DFT results

ordered In1.75Ga0.25O3 (C2/c, No. 15); DFT-r2SCAN; field gradient Vzz (Ga) 3.42 ×10²¹ V/m²; field gradient's asymmetry (Ga) 0.59; quadrupole coupling size (Ga) 14.1 MHz; highest NQR line (Ga) 7.46 MHz